| crystal | space group | functional | binding energy of the lowest direct exciton [eV] | refractive index at 589 nm with excitons |
|---|---|---|---|---|
| H2HgNCl | Pmma, #51 | HSE06+BSE | 0.541 | 2.050 |